DFT results

When the band of the bend of CH bonded to two C (mixed with the C-C stretch of CH bonded to two C; bend of CH bonded to two C and Ru; the 3rd highest in wavenumber of 6 such; one mode per cell) at the reacting site after the step RuCp2 → Ru(C5H5)* + C5H5* on Al(111) with no preadsorbed species (1.1 nm² per periodic cell) is calculated with r2SCAN+rVV10 (remark: the product may have lower forms), the contribution of the assigned motion to the band is 52 %.
When the reaction O-SiHMe2* + O3 → O-SiMe2(OOOH)* (oxidant's insertion; following O-H* + SiH2Me2 → O-SiHMe2* + H2; the grafted Si is bonded to one O of the surface) on α-cristobalite SiO$_{2}$(101) with 4.9 single Si-OH groups per nm² (in-plane supercell area 1.63 nm²) is calculated with transition-state theory on HSE06-D3(BJ)//r2SCAN+rVV10 (remark: not checked against measurements; one determinant describes ozone poorly), the log10 of the rate in s⁻¹ per unoccupied site for gas-phase reactant at 1 Torr crossing the barrier at 100 °C is 2.8, the log10 of the rate in s⁻¹ per unoccupied site for gas-phase reactant at 1 Torr crossing the barrier at 200 °C is 2.7, the log10 of the rate in s⁻¹ per unoccupied site for gas-phase reactant at 1 Torr crossing the barrier at 300 °C is 2.6, the log10 of the rate in s⁻¹ per unoccupied site for gas-phase reactant at 1 Torr crossing the barrier at 400 °C is 2.6, the log10(k/s⁻¹) from the adsorbed state at 100 °C is 9.9 and the log10(k/s⁻¹) from the adsorbed state at 200 °C is 10.3.
We ran RPBE ΔSCF on r2SCAN+rVV10 geometries on an F atom (in F4W; bonded to W; one of 4 alike) of the adsorbed product of the step WF5* → WF4* + F* (earlier: WF6 dissociates at its bond to F) on bare Rh(111) (coverage 1.01 per nm²) (remark: not checked against measurements; the product may have lower forms) and found that its BE(F 1s) + Φ(adsorbate-free surface) − BE(F 1s, F bonded to W in WF$_{6}$ gas) is -3.62 eV.
When the reaction Ti(CH2)(CH3)Cp2* → Ti(CH3)Cp2* + CH2* on N/Ti-terminated TiN(100) is calculated with rev-vdW-DF2 (remark: this method missed its lab check; the barrier may be too low, as DFT didn't follow the whole path), the activation energy from the adsorbed reactant is 1.31 eV.
We ran harmonic transition-state theory on rev-vdW-DF2 on the elementary step HCHO* → CH$_{2}$* + O* on Ir(111) precovered with 1.9 cyclopentadienyl groups per nm² (slab cell with a surface area of 1.61 nm²) (remark: this method missed its lab check on clean surfaces' barriers; the layer has a lower arrangement that the search missed; any barrier to entering the layer is left out) and found that its log10 of the reactive sticking coefficient at 300 °C, neglecting site blocking by the layer is -4.4.
When $\mathrm{Ni_{i}}$ in GaAs (global-minimum configuration found for each charge state) is calculated with HSE06, the (0/+) donor level above the valence band is 0.66 eV, the pressure coefficient of the (+1/0) charge transition level with respect to the valence band edge is -4 meV/GPa and the d[E$_{C}$ − ε(+1/0)]/dP is 121 meV/GPa.
When the reaction Ge-Ge + HCl → Ge-Cl + H-Ge of one molecule with one Ge-Ge bond in amorphous phase of GeSe (lowest obtained in a survey of bonds of the same type) is calculated with r2SCAN+rVV10 (remark: this method missed its lab check on reaction energies; a learned potential made the glass), the E(product) − E(empty glass) − E(free molecule) is -0.42 eV.
When the band of the Si-H stretch of SiH bonded to three Ru (one mode per cell) at the reacting site before the step SiH3* → SiH2* + H* (earlier: SiH4 dissociates at its bond to H) on Ru(0001) with no preadsorbed species (1.0 nm² per periodic cell) is calculated with rev-vdW-DF2 (remark: such values missed their lab check in r2SCAN+rVV10; other bonds also changed, which the equation doesn't show), the vibrational frequency in the harmonic approximation is 2140 cm⁻¹.
When polar orthorhombic (Pca21) Hf0.5Zr0.5O2 with Zn on 6.25% of the cation sites and W on 6.25% of the cation sites (stress-free, one quasi-random Hf14Zr14Zn2W2O64 cell, single domain, axis 1 the long one and 3 along the polarization as counted from fluorite) is calculated with r2SCAN+rVV10 (remark: not checked against measurements), the elastic tensor component C$_{11}$ is 343 GPa, the elastic tensor component C$_{22}$ is 376 GPa, the elastic tensor component C$_{33}$ is 370 GPa, the elastic tensor component C$_{23}$ is 125 GPa, the elastic tensor component C$_{13}$ is 100 GPa and the elastic tensor component C$_{12}$ is 133 GPa.
We ran rev-vdW-DF2 on SiHI2 adsorbed on Ru/Si-terminated CsCl-type RuSi(110) precovered with 3.1 PF3 per nm² (slab cell with a surface area of 0.97 nm²) (remark: this method missed its lab check on clean surfaces) and found that its formation energy referenced to gas-phase HI, SiH$_{4}$ and H$_{2}$ is -2.86 eV and its coverage-induced change in adsorption energy from the clean surface (positive if weaker) is 0.64 eV.
When an O atom (neighbours Ga at 1.83 Å (which has 4 O), Zn at 1.94 Å (4 O), In at 2.35 Å (6 O), In at 2.50 Å (6 O); 2.53 Å from the defect) at an O vacancy (charge +2; the missing O was bonded to 2 In and 1 Ga; nearest metals Ga at 2.3 Å, In at 2.5 Å, In at 2.6 Å, Zn at 2.9 Å and In at 3.1 Å) in amorphous In-Ga-Zn oxide (In:Ga:Zn = 3:2:1) is calculated with r2SCAN ΔSCF (remark: not checked against measurements; a learned potential made the glass; without the cell's charged background, about 0.2 eV higher per unit of positive charge), the O 1s chemical shift in binding energy, referenced to the average of all O sites in the defect-free film is 0.36 eV.
When an In atom (bonded to 5 O and 1 H; to 6 O without the defect; 1.86 Å from the defect) at interstitial H (charge -1; as H on metal; nearest metals Zn at 1.7 Å, In at 1.9 Å, In at 2.7 Å, In at 3.1 Å and In at 3.2 Å) in amorphous In-Zn oxide (In:Zn = 2:1) is calculated with r²SCAN (remark: such values missed their lab check, which had only other elements; a learned potential made the glass; usually not the lowest form at this charge), the QCC C_Q for In-115 is 177 MHz and the η$_{Q}$ is 0.72.
We ran r²SCAN on an O atom (bonded to 4 In; 2.99 Å from the defect) at interstitial H (charge +1; as a hydroxyl; nearest metals In at 2.6 Å, In at 2.8 Å, In at 2.9 Å, In at 2.9 Å and In at 3.1 Å) in amorphous ternary oxide containing indium and zinc in a mole ratio of 5 to 1 (remark: such values missed their lab check; a learned potential made the glass) and found that its C_Q(¹⁷O) is 3.33 MHz and its η$_{Q}$ is 0.55.
We ran PBEsol with a finer k-mesh on r2SCAN+rVV10 geometries on wurtzite Ga$_{0.67}$Sc$_{0.33}$N(0001) sandwiched between short-circuited Zr-terminated ZrB$_{2}$(0001) electrodes (8 cation monolayers (ML), ordered zigzag-chain arrangement of the rarer cation, AlB$_{2}$-type ZrB$_{2}$ lattice-matched to the film by strain, one domain) (remark: the same calculation in HSE06 missed its lab check; an interface reacted; carriers spilled into the film in r2SCAN+rVV10, so barriers and fields reflect a pinned band edge, not the interface) and found that its electron SBH at the interface on the tail side of the polarization vector is -0.29 eV, its electron barrier Φ$_{e}$ at the interface with positive bound polarization charge is 1.31 eV, its hole barrier Φ$_{h}$ at the interface with negative bound polarization charge is 3.33 eV and its Φ$_{p}$ (P pointing toward the interface) is 1.73 eV.
We ran r2SCAN+rVV10 on wurtzite GaN with 25% Ca and 12.5% Nb on the cation sublattice (relaxed lattice parameters and positions (zero stress), one Ga$_{30}$Ca$_{12}$Nb$_{6}$N$_{48}$ SQS, no configurational averaging) and found that its average QTAIM atomic charge of Ga is 1.62 e, its average QTAIM atomic charge of Nb is 2.33 e, its average QTAIM atomic charge of Ca is 1.45 e and its average QTAIM atomic charge of N is -1.66 e.
When one Si atom on a free-standing trigonal-prismatic (1H) WSe$_{2}$ monolayer with one missing Se in each face at the closest possible spacing (TS geometry for crossing the membrane) is calculated with r2SCAN+rVV10 (remark: bonds of the sheet break open), the computed Γ–Γ electronic gap with 79 membrane atoms per supercell is 0.52 eV.
When V_Si + 3 H near the SiO$_{2}$/Si(001) interface (model 2) (Si side of interface 1, d = 2.7 Å) is calculated with HSE06 (remark: one site in one model), the net spin moment of the cell at charge +1 is 0.00 Bohr magnetons.
We ran BEEF-vdW on rev-vdW-DF2 geometries on an ordered monolayer of the thiol C8H18S (R-SH → RS* + H*, R = octyl, H* on a surface anion) on pristine (110) face of RuO$_{2}$ (remark: this kind of calculation missed its lab check; r2SCAN+rVV10's magnetism here may be an artefact; at one density or more, a packing that reacted further is lower, so the layer may not last; at one density or more, without spin, though the layer may be magnetic) and found that its optimal packing density among 2.55, 3.4 and 5.1 (lowest energy per molecule) is 2.55 molecules/nm².
When the aqueous cleavage of the Si-F bond of Si(OH)3-F by acid hydrolysis with H3O⁺ (1 further explicit water, etchant at 1 mol/L, associative path) is calculated with ωB97M-V/SMD//B3LYP-D4 (remark: this method missed its lab check; with so few waters the separated reactants lie too high, so the etchant seems too reactive), the reactant-complex free energy at 25 °C, referenced to the free reactants is 28.2 kJ/mol, the first transition-state free energy referenced to the reactants at infinite separation (silicon–oxygen bond formation, 25 °C) is 60.8 kJ/mol, the Gibbs free energy of the intermediate (adduct) relative to the separated reactants at 25 °C is 57.4 kJ/mol, the G(TS2) − G(separated reactants) for Si–F bond breaking with H transfer at 25 °C is 110.9 kJ/mol and the ΔG(separated reactants → product complex) at 25 °C is 72.2 kJ/mol.
We ran TASK on r2SCAN+rVV10 geometries on γ-InSe (R3m) with 6.25 % of the Se atoms substituted by P, i.e. 1.1×10²¹ P per cm³ (bulk layered host, neutral dopants in periodic supercell geometry at the site neighboring 3 In (bottom half of the layer in z), lattice held at undoped r2SCAN+rVV10 values, site sym. 3m, w/o SOC) (remark: the same calculation in HSE06 missed its lab check; another form is close in energy, and other methods may prefer it) and found that its BM shift (undoped host, RBA, same hole density p) is 0.894 eV, its optical effective mass m*$_{opt}$ (undoped host, rigid bands, same hole concentration) is 0.694 m0 and its unscreened plasma energy E$_{p}$ for an equal density of holes in the frozen band structure of the undoped crystal is 1.45 eV.
When $\mathrm{N_{S}}$ in ordered GeSe$_{0.75}$S$_{0.25}$ (P$\bar{1}$) (alloy with ordered site occupancies) is calculated with DD-RSH-CAM (remark: this charge state isn't settled), the nearest-neighbour distance d$_{NN}$ of N (neighbour: Ge), charge +1 is 1.88 Å and the displacement of N from the lattice site in charge state +1 is 0.41 Å.
We ran HSE06 on $\mathrm{Ru_{i}}$ in alpha-Al$_{2}$O$_{3}$ (charge +3, spin 1/2, about C1 symmetry, nucleus: Al with 6 O at 1.85 to 1.92 Å and 1 Ru at 2.26 Å, part of the defect, 2.26 Å from the atom with the most spin) and found that its ²⁷Al C$_{Q}$ is -4.51 MHz, its quadrupolar asymmetry parameter η$_{Q}$ is 0.02, its spin-up minus spin-down electron count in the atom's Voronoi cell is -0.002 electrons, its atomic s spin population ρ$_{s}$ (PAW sphere) is -0.001 electrons, its l = 1 component of the spin population in the atom's PAW sphere is -0.001 electrons and its d-projected spin magnetization within the atom's PAW sphere is -0.001 electrons.
When a neutral Zn atom on Ga's site in clean GaAs(110) surface under +3.0% in-plane strain (in-plane supercell area 1.44 nm²) is calculated with rev-vdW-DF2//r2SCAN+rVV10 (remark: r2SCAN+rVV10 missed its lab check), the surface segregation energy from the 6th atomic layer, negative if favorable is -0.07 eV, the E$_{seg}$(6→2), negative = favourable is 0.02 eV, the segregation energy from the 6th to the 3rd atomic layer, negative if favorable is -0.03 eV and the energy change on moving the atom from the sixth to the fourth layer is -0.01 eV.
We ran r2SCAN+rVV10 on the reaction Si-Si + CH3OH → Si-OCH3 + H-Si of one molecule with one Si-Si bond in hydrogenated amorphous silicon carbide (SiC:H) with 42% H (modelled as Si40C44H60) (at one 2.4 Å bond picked for a low transition state and for a low product, with the attacked Si bonded to 3 C and 1 Si, and the leaving Si to 3 C and 1 Si at angles of 96°, 101° and 118° to the bond, in the product) (remark: the glass is a bond-switching model) and found that its distance between the attacked and leaving Si atoms is 3.59 Å, its Si–O distance (attacked atom to the molecule's O) is 1.68 Å, its distance between the O of the molecule and the transferred H is 4.09 Å and its interatomic distance between the departing Si and the migrating H is 1.50 Å.